Compound & Symmetry & Case & lab value & Theory & Computed electronic band gap [eV] \\
\hline
magnesium dititanate & Cmcm, #63 & with the lattice vectors of MgCr$_{2}$O$_{5}$ & unstrained MgTi2O5 (pseudobrookite, Cmcm): band gap = 3.4 eV & HSE06 & 4.42 \\
Na2BaSnBr6 & R3 & - & - & revM11 & 8.60 \\
ordered Ga$_{0.75}$Al$_{0.25}$P$_{0.75}$As$_{0.25}$ & R3m, #160 & - & - & HSE06 & 2.21 \\
ordered Mg$_{0.75}$Zn$_{0.25}$Se$_{0.5}$Te$_{0.5}$ & R3m, #160 & - & - & PBEsol0 & 2.84 \\
trigonal barium disilicide & P$\bar{3}$m1, #164 & +5.4% [0001]/[1$\bar{1}$00] shear strain & unstrained BaSi2 (orthorhombic BaSi2 type, Pnma): band gap = 1.3 eV (300 K, indirect) & HSE06 & 0.00 \\
MnPtH$_{6}$ & R$\bar{3}$, #148 & - & - & r2SCAN+rVV10 & 1.66 \\
magnesium boron nitride & P4/mmm, #123 & +2.4% [110]/[001] shear strain & - & PBE0 & 1.99 \\
Rb2NbSeBr4Cl & I4mm & - & - & HSE06 & 2.18 \\
ordered Pb$_{2}$CdS$_{1.5}$Se$_{1.5}$ & C2/m, #12 & - & - & GW (G0W0 from r2SCAN) & 1.02 \\
LiLu$_{2}$RuO$_{6}$ & P2$_{1}$/c, #14 & uniaxial [010] strain of -2.4%, laterally clamped & - & r2SCAN & 0.85 \\
ordered In$_{0.5}$Ga$_{0.5}$Te & P3m1, #156 & - & - & HSE06+D3(BJ) & 0.73 \\
ordered Al$_{2}$Sn$_{0.5}$Si$_{0.5}$Te & I$\bar{4}$, #82 & - & - & r2SCAN & 1.26 \\